tetragonal PrMnSi in P4/nmm, tetragonal was studied in DFT (r2SCAN) (remark: 4f moments left out), where its net magnetic moment μ equals 0.0 μ_B/atom.

orthorhombic CrSI in Pmmn, orthorhombic was studied in DFT (r2SCAN) (remark: the magnetic order is undecided), where its net magnetic moment μ equals 1.0 μ_B/atom.

rhombohedral Ba₃Pt₇B₂ in R-3m, rhombohedral was studied in DFT (r2SCAN), where its net magnetic moment μ equals 0.0 μ_B/atom.

Within DFT (r2SCAN), monoclinic Ta₂Nb₃C₄ in C2/m, monoclinic is found to have a net magnetic moment μ of 0.0 μ_B/atom.